Computed values

crystal  symmetry  method  result
Zr2NiGa3  #8  r²SCAN  elastic stiffness C44 89.9 GPa; elastic stiffness C55 66.4 GPa; elastic stiffness C66 89.4 GPa; elastic stiffness C15 -2.2 GPa; elastic stiffness C25 10.1 GPa; elastic stiffness C35 7.3 GPa
Sr3Pt2P4  #12  r²SCAN  elastic stiffness C11 135 GPa; elastic stiffness C12 46.9 GPa; elastic stiffness C13 56.7 GPa; elastic stiffness C22 173 GPa; elastic stiffness C23 53.7 GPa; elastic stiffness C33 151 GPa